compound  case  functional  remark  result
anatase-type TiO2 with a clean exposed (101) plane  ordered monolayer of the phosphonic acid C18H39O3P (R-PO(OH)2 → RPO3H* + H*, R = octadecyl, H* on a surface anion)  r2SCAN+rVV10 on rev-vdW-DF2 geometries  this kind of calculation missed its lab check; at one density or more, protons moved, so the layer isn't quite the equation's product  most favourable monolayer density in terms of energy per molecule (of 2.58, 3.45 and 5.17) 2.58 molecules/nm²
bare W(110)  ordered monolayer of the carboxylic acid C12H24O3 (R-COOH → RCOO* + ½ H2, R = 11-hydroxyundecyl)  optB88-vdW on rev-vdW-DF2 geometries  this kind of calculation missed its lab check; at one density or more, a carboxylate has bent over, and binds through its carbon too  most favourable monolayer density in terms of energy per molecule (of 3.54, 4.04 and 4.72) 4.72 molecules/nm²
H/Si(100)-(2×1) (1 H on each dimer atom)  ordered monolayer of the alkene C8H7F9 (Si-H* + R-CH=CH2 → Si-CH2CH2R*, R = 1H,1H,2H,2H-perfluorohexyl)  optB88-vdW on rev-vdW-DF2 geometries  this kind of calculation missed its lab check  preferred areal density based on per-molecule energy (2.26 versus 3.38) 3.38 molecules/nm²
bare monoclinic WO3(001)  ordered monolayer of the thiol C12H26S (R-SH → RS* + H*, R = dodecyl, H* on a surface anion)  BEEF-vdW on rev-vdW-DF2 geometries  this kind of calculation missed its lab check; at one density or more, protons moved, so the layer isn't quite the equation's product  preferred areal density based on per-molecule energy (1.84 versus 3.69) 3.69 molecules/nm²